When PdPt3Si2 in Cm, #8 is calculated with vdW-DF3-opt2, the density of states within about 0.2 eV of the Fermi energy is 0.477 states/eV per atom. When InLaY2O in P4/mmm, #123 is calculated with mBEEF, the density of states within about 0.2 eV of the Fermi energy is 0.652 states/eV per atom. When BeAu in P2_13, #198 is calculated with HSE12 (remark: doubtful: the k-mesh, or the interpolation on it, may be too coarse), the density of states within about 0.2 eV of the Fermi energy is 0.195 states/eV per atom. When VTaNb2C2 in Cm, #8 is calculated with DFT-HSE06, the density of states within about 0.2 eV of the Fermi energy is 0.229 states/eV per atom.